Simulation summary

VC in Fm-3m, O trapped at a vacancy of C, O next to 6 V / r2SCAN (remark: run without spin, though r2SCAN would give the crystal moments) / partial charge on oxygen from Bader analysis -1.32 e / Bader atomic volume of oxygen 10.1 Å3
non-crystalline Al2O3 carrying 7.2 OH per nm² of surface, O atom (bonded to C and Ti, and to Al of the surface; O-C 1.45 Å, O-Ti 1.95 Å, O-surface Al 1.84 Å) of intact adsorbed Ti(OiPr)4, adsorbed at a surface density of 0.45 × 10¹⁴ per cm² / r²SCAN on r²SCAN+rVV10 geometries (remark: one small patch, and a learned potential made the glass; the surface is metastable, as it has a lower form; a bond of the surface opens) / initial-state Bader charge of O (no core hole) -1.29 e / net Bader charge of the core-ionized oxygen atom, core-hole charge included -0.77 e / number of electrons gained by the adsorbate on core-hole formation from Bader analysis, which overestimates the charge transfer 0.14
non-crystalline Ta2O5 carrying 4.7 OH per nm² of surface, surface O atom (bonded to Ta, and to Ta of the adsorbate; 1.0 Å below the adsorbate-free surface's top heavy atom) beside the adsorbed product of the step O-H* + TaCl5 → O-TaCl4* + HCl, adsorbed at a surface density of 0.79 × 10¹⁴ per cm² / r²SCAN on r²SCAN+rVV10 geometries (remark: one small patch, and a learned potential made the glass; the surface is metastable, as it has a lower form; the product may have lower forms) / initial-state Bader charge of O (no core hole) -1.06 e / net Bader charge of the core-ionized oxygen atom, core-hole charge included -0.67 e
pristine Co(0001), O atom (bonded to C, and to 2 Co of the surface) of intact adsorbed tBuCOOH, adsorbed at a surface density of 1.19 × 10¹⁴ per cm² / r²SCAN on r²SCAN+rVV10 geometries / initial-state Bader charge of O (no core hole) -1.25 e / net Bader charge of the core-ionized oxygen atom, core-hole charge included -0.79 e / number of electrons gained by the adsorbate on core-hole formation from Bader analysis, which overestimates the charge transfer 0.74
clean (100) surface of MgO, O atom (bonded to C; O-C 1.14 Å; one of 2 alike) of intact adsorbed Mo(CO)6, adsorbed at a surface density of 0.71 × 10¹⁴ per cm² / r²SCAN on r²SCAN+rVV10 geometries (remark: a bond of the surface opens) / initial-state Bader charge of O (no core hole) -1.14 e / net Bader charge of the core-ionized oxygen atom, core-hole charge included -0.68 e / number of electrons gained by the adsorbate on core-hole formation from Bader analysis, which overestimates the charge transfer 0.12
OH/H2O-terminated GaN(0001) (3:1, one adsorbate on each top Ga atom), surface O atom (bonded to 2 H and Ga; donating 2 H bonds to O; level with the adsorbate-free surface's top heavy atom; one of 2 alike) beside reacted MoF6 (turned into F6MoO (with O from the slab, on Ga)), adsorbed at a surface density of 0.95 × 10¹⁴ per cm² / r²SCAN on r²SCAN+rVV10 geometries (remark: the slab has an unscreened polarization field; the surface is metastable, as it has a lower form; other products may be lower) / initial-state Bader charge of O (no core hole) -1.34 e / net Bader charge of the core-ionized oxygen atom, core-hole charge included -0.84 e
hydroxylated anatase TiO2(001) surface (4.7 terminal OH/nm²), surface O atom (bonded to 2 Ti, and to O of the adsorbate; 2.0 Å below the adsorbate-free surface's top heavy atom) beside adsorbed atomic O, adsorbed at a surface density of 0.78 × 10¹⁴ per cm² / r²SCAN on r²SCAN+rVV10 geometries (remark: the real surface's full reconstruction is left out; a bond of the surface opens) / initial-state Bader charge of O (no core hole) -0.58 e
NH-terminated TiN(111) (1 ML of NH on the sites of the next N layer), O atom (bonded to O, and to Ti of the surface; one of 2 alike) of intact adsorbed O2, adsorbed at a surface density of 1.08 × 10¹⁴ per cm² / r²SCAN on r²SCAN+rVV10 geometries (remark: an idealized termination; a bond of the surface opens) / initial-state Bader charge of O (no core hole) -0.57 e / net Bader charge of the core-ionized oxygen atom, core-hole charge included -0.39 e / number of electrons gained by the adsorbate on core-hole formation from Bader analysis, which overestimates the charge transfer 0.72